According to r2SCAN+rVV10, Sn2Zn2SbP3 (space group C2) has a mean atomic volume of 24 Å³/atom.